Calculated properties

ordered InP0.5Sb0.5 (space group P4/mmm) by PBEsol -> volumetric mass density 6.574 g/cm3, average distance from each atom to its closest neighbor 2.881 Å, unit-cell edge length a 4.094 Å, lattice constant c 5.762 Å, ⟨d_NN⟩ (P site, 6-fold coordination) 2.890 Å
KZnLaH6 (space group P3m1), strained +1.5% in shear between [0001] and [1-100] by PBE -> strain-induced change in total energy 0.268 meV atom⁻¹, shear stress 0.474 GPa
Ir3NiGeSi3 (space group Pm) by revTPSS (remark: doubtful: it includes the strain energy of another functional's geometry) -> heat of formation -0.61 eV/atom
MgAl2CGe (space group P3m1), at 1.5 GPa by r²SCAN -> near-Fermi-level density of states (DOS, window half-width ≈ 0.2 eV) 0.120 states/eV per atom
TiMo (space group Cmmm) by EAM (force field) (remark: doubtful: it relaxed to a cell whose proportions differ from the given one's by over 8%) -> bulk elastic modulus 167 GPa
ScNbSn4 (space group F222), ε_biax = +3% in the (010) plane by PBEsol -> longest center-to-vertex distance in the Sc coordination polyhedron 3.256 Å, out-of-plane strain ε_⊥ for the (010) orientation -0.994 %
rock-salt InN (space group Fm-3m) by r²SCAN -> volumetric mass density 8.470 g/cm3, average distance from each atom to its closest neighbor 2.329 Å, unit-cell edge length a 4.657 Å, ⟨d_NN⟩ (In site, 6-fold coordination) 2.329 Å [measured: InN (wurtzite, P63mc): density = 6810 kg/m³ (300 K)]
TaMoS2Se2 (space group Pm) by PBE+D3(BJ) -> heat of formation -0.89 eV/atom
ordered MgS0.5Te0.5 (space group P4/mmm), external pressure of 2 GPa by PBEsol -> cell volume per atom 21.2 Å^3/atom
Co3Sn2 (space group R-3m), ε_biax = +1.5% in the (0001) plane by PBE -> near-Fermi-level density of states (DOS, window half-width ≈ 0.2 eV) 1.100 states/eV per atom, spin polarization near the Fermi level -44.39 %, maximum atom-resolved spin moment 0.485 μB
AuCuNiSn (space group Pmn21), -0.5% uniaxial deformation along [001] by PBE -> near-Fermi-level density of states (DOS, window half-width ≈ 0.2 eV) 0.457 states/eV per atom, strain-induced change in total energy 0.091 meV atom⁻¹, σ (uniaxial, tension positive) -0.369 GPa
Ag6SiMoO8 (space group R3), ε_biax = +0.75% in the (10-10) plane by PBE -> theoretical E_g (direct) 0.894 eV